Simulation summary

r²SCAN+rVV10 gives the band of the symmetric N-H stretch of NH2 bonded to Hf (the lower in wavenumber of 2 such; one mode per cell) at the reacting site after the step N-HfCl2(NH2)* + NH3 → N-HfCl(NH2)2* + HCl (earlier: HfCl4 binds at N-H and loses Cl as HCl, then NH3 replaces the grafted group's Cl with NH2, releasing HCl) on β-Si₃N₄(0001) with NH₂ and NH coverages of 6.0 and 6.0 nm⁻² (cell area 1.5 nm²) (remark: the product may have lower forms) an average length of the stretching bonds of 1.019 angstrom and a Cartesian spring constant between the bonded atoms along the internuclear axis of 39.6 eV/Å².
DD-r²SCAN predicts that Ru on Ti's site in tetragonal SrTiO3 [I4/mcm] (net spin 1 μB at charge -1 and 0 μB at charge -2) (remark: depends on the cell's size; may include a distortion of the host itself) has a double acceptor level (1-/2-) above Ev of 2.98 eV and a double acceptor level (1-/2-) below Ec of 0.77 eV.